DFT results

PET-OMat-S (machine-learned potential) gives La_Ba in BaMg2 [P63/mmc, hexagonal] (substituted fraction x = 1/12) a ΔE_sub of 0.19 eV.